[PET-OMAD-S (machine-learned potential)] B2 ZnLa, -3% (111) biaxial strain (remark: without LO-TO splitting): maximum zone-center phonon frequency (no LO-TO splitting) = 140 cm^-1
[DFT-r2SCAN] GaInNAs (I2_12_12_1) (remark: without LO-TO splitting): maximum zone-center phonon frequency (no LO-TO splitting) = 514 cm^-1
[MACE-MPA-0 (machine-learned potential)] Ag2Ni3 (R-3m) (remark: without LO-TO splitting): maximum zone-center phonon frequency (no LO-TO splitting) = 255 cm^-1
[PBE+SOC] Sc2Se2Te, 2D sheet, strained +2.4% along both in-plane axes (remark: without LO-TO splitting): maximum zone-center phonon frequency (no LO-TO splitting) = 248 cm^-1
[PET-MAD-S 1.6+D3(BJ) (machine-learned potential)] D019 Ti3Ga (P63/mmc) (remark: without LO-TO splitting): maximum zone-center phonon frequency (no LO-TO splitting) = 294 cm^-1
[MACE-MPA-0 (machine-learned potential)] CdSiNSb (P3m1), -0.75% [1-100] uniaxial strain (remark: without LO-TO splitting): maximum zone-center phonon frequency (no LO-TO splitting) = 784 cm^-1
[DFT-r2SCAN] wurtzite CdSe, -1.2% (0001) biaxial strain (remark: without LO-TO splitting): maximum zone-center phonon frequency (no LO-TO splitting) = 187 cm^-1
[PET-OMat-S (machine-learned potential)] Ba3B2P4 (P2_12_12_1) (remark: without LO-TO splitting): maximum zone-center phonon frequency (no LO-TO splitting) = 1152 cm^-1